Computed values

formula	symmetry	method	mixing enthalpy with respect to Pm Sn5Ge11 and Pm Si5Ge11 [meV atom⁻¹]
monoclinic SnSi4Ge11	Pm	SevenNet-l3i5 (machine-learned potential)	17.02